Zr(CH3)2(ads) → Zr(CH3)(ads) + CH3(ads) on Al-terminated ZrAl3-type ZrAl3(110) was studied in rev-vdW-DF2 (remark: this method puts whole depositions too far uphill), where its reaction energy with each species adsorbed separately equals 0.49 eV.
the reaction Ir(acac)(CO)2* + O* → Ir(CO)2* + CH3C(O)2CHC(CH3)O* on Ir(100) (acac: acetylacetonate) was studied in rev-vdW-DF2 (remark: this method puts whole depositions too far uphill), where its reaction energy with each species adsorbed separately equals -0.25 eV.
CH3CH2I(a) → CH2CH2I(a) + H(a) on the Ru(0001) surface with a preadsorbed oxygen density of 9.8 atoms/nm² (lateral cell area: 1.02 nm²) was studied in rev-vdW-DF2 (remark: not checked against measurements), where its reaction energy with each species adsorbed separately equals 0.68 eV.
Within r2SCAN+rVV10, the reaction B2H6(g) → BH3* + BH3* (dissociative adsorption; the two halves go to opposite ends of two neighbouring dimers) at whichever two nearby dimer atoms give the lowest path (bare Si and bare Si) on clean Si(001)-(2×1) surface (lateral cell area of 2.36 nm²) (remark: not checked against measurements) is found to have an energy of reaction, from isolated reactants to product of -1.37 eV.
The reaction O-H* + O-GeCl3* → (O)2GeCl2* + HCl (later ligand exchange; following O-H* + GeCl4 → O-GeCl3* + HCl; the grafted Ge is bonded to one O of the surface) on amorphous SiO2 with 4.1 OH per nm² (1.45 nm² cell) was studied in rev-vdW-DF2//r2SCAN+rVV10 (remark: not checked against measurements; one patch of a glass that a learned potential made), where its reaction energy to the separated products equals 0.71 eV, its overall reaction energy to separated products, best site found equals 0.58 eV, its ΔE(ads. products), pre-desorption reaction energy equals 0.45 eV and its ΔE_des of the gaseous product equals 0.26 eV.
CH3CH2CH3* → CH3CH2CH2* + H* on Rh(100) was studied in RPBE//rev-vdW-DF2 (remark: not checked against measurements), where its reaction energy with each species adsorbed separately equals 0.25 eV.
Within rev-vdW-DF2, scission of surface-bound CH3CH into surface-bound CH3 and CH on the Co/Si termination of CoSi2(110) (remark: not checked against measurements) is found to have a reaction energy with each species adsorbed separately of 0.26 eV.
the reaction HfCp2N* → HfCp2* + N* on Hf/N-terminated HfN(100) was studied in rev-vdW-DF2 (remark: this method puts whole depositions too far uphill; an adsorbate's ring lies on the surface, and has nearly left its metal), where its reaction energy with each species adsorbed separately equals 2.32 eV.
the AlH(CH3)2Cl* + Cu* → AlH(CH3)Cl* + Cu(CH3)* step on Al/Cu-terminated η2-phase CuAl(001) in the b < c < a axis setting was studied in r2SCAN+rVV10//rev-vdW-DF2 (remark: this method puts whole depositions too far uphill), where its reaction energy with each species adsorbed separately equals -0.74 eV.
Within RPBE//r2SCAN+rVV10, the reaction MoO2Cl2 → MoO2Cl* + Cl* (dissociative adsorption) on Mo(110), with half a layer of O in threefold hollows (2×1) (1.12 nm² cell) (remark: not checked against measurements) is found to have a reaction energy relative to the separated reactants, product at the best site found of -0.48 eV.
Within r2SCAN on r2SCAN+rVV10 geometries, the reaction Sn-O + H2O → Sn-OH + H-O of one molecule with one Sn-O bond in non-crystalline SnO2 (one bond chosen as representative, 2.22 Å long, coordination 7 O at the attacked Sn and 3 Sn at the leaving O, angles to the bond at that O 113° and 139°) (remark: the same calculation in r2SCAN+rVV10 missed its lab check on reaction energies; a learned potential made the glass; other bonds change too; the search is unsure in glasses with a metal; the attacked bond doesn't fully break) is found to have an E(product) − E(empty glass) − E(free molecule) of 1.02 eV.
Within RPBE//rev-vdW-DF2, N(CH3)2 ligand loss, Al(N(CH3)2)2(C5H5)(ads) → Al(N(CH3)2)(C5H5)(ads) + N(CH3)2(ads), on the Al-terminated Ni2Al3(10-11) surface (remark: this method puts whole depositions too far uphill; an adsorbate's ring lies on the surface, and has nearly left its metal) is found to have a reaction energy with each species adsorbed separately of -0.49 eV.
the reaction Al(CH3)2Cl* → Al(CH3)2* + Cl* on Al/Ni-terminated NiAl(110) precovered with 12.8 Al per nm² (0.94 nm² cell) was studied in optB88-vdW//rev-vdW-DF2 (remark: this method puts whole depositions too far uphill; an adsorbed state may be short-lived; the surface itself rearranges), where its reaction energy with each species adsorbed separately equals 0.21 eV.
the reaction Mo((CH3)3CN)2* → Mo(CH3C(CH2)(CH3)N)((CH3)3CN)* + H* on Si-terminated Mo5Si3(110) was studied in rev-vdW-DF2 (remark: this method puts whole depositions too far uphill), where its reaction energy with each species adsorbed separately equals -0.61 eV.
The reaction Ge-Ge + H2O → Ge-OH + H-Ge of one molecule with one Ge-Ge bond in non-crystalline GeSe (2.59 Å bond (chosen for low TS and low product), Ge attacked with 2 Se and 1 Ge neighbours, leaving Ge with 3 Se and 1 Ge neighbours at 107°, 116° and 122° to the bond) was studied in PBE0-D3(BJ) on r2SCAN+rVV10 geometries (remark: the same calculation in r2SCAN+rVV10 missed its lab check on reaction energies; a learned potential made the glass), where its E(product) − E(empty glass) − E(free molecule) equals 0.24 eV.
Within RPBE//r2SCAN+rVV10, the reaction BCl2* → BCl* + Cl* (decomposition of an adsorbed fragment; the group's Cl moves to a surface Si atom that is two bonds from its site, and its B atom bonds to a surface Ge atom that is two bonds from its site) at the two atoms of one dimer (Si-BCl2 and Si-Cl) on otherwise adsorbate-free Si0.5Ge0.5(001) 2×1 surface, epitaxially strained to Si (−2.0%) (lateral cell area of 2.36 nm²) (remark: not checked against measurements; a state with two lone dangling bonds may have a lower, spin-polarized form; one random arrangement of the alloy) is found to have an E_rxn of 0.60 eV.